Simulation summary

HSE06-D3(BJ)//r2SCAN+rVV10 run on a-HfO2 with a surface OH coverage of 6.7 per nm², reaction O-H* + Hf(OiPr)4 → O-Hf(OiPr)3* + iPrOH (Hf(OiPr)4 = tetraisopropoxohafnium) at a full inhibitor layer of aniline (bound by aniline + OH* → C6H6N* + H2O; 4.2 per nm²), simulation cell cross-section 1.19 nm² (remark: not checked against measurements; a surface atom is drawn up, over an unknown barrier; an unconfirmed saddle; one patch of a glass that a learned potential made) finished: transition-state level, with the zero of energy at the separated reactants = 0.85 eV, ΔETS, inhibited minus uninhibited surface, each at its best site = 3.55 eV
transition-state theory on HSE06-D3(BJ)//r2SCAN+rVV10 run on dried amorphous SiO2, with strained, exposed Si and 1.4 free OH per nm², reaction HfCl4 → HfCl3* + Cl* (opening one of the surface's Si-O bonds), 1.45 nm² cell, gas at 10 Pa (remark: r2SCAN+rVV10 missed its lab check on sticking probabilities; a higher saddle may lie on the way; one patch of a glass that a learned potential made; the slab has a lower form) finished: log10 of the net rate per site in s⁻¹ at 150 °C, ignoring competing reactions = 4.2, log10 of the net rate per site in s⁻¹ at 250 °C, ignoring competing reactions = 4.1, log10 of the net rate per site in s⁻¹ at 350 °C, ignoring competing reactions = 4.1, log10 of the net rate per site in s⁻¹ at 450 °C, ignoring competing reactions = 4.0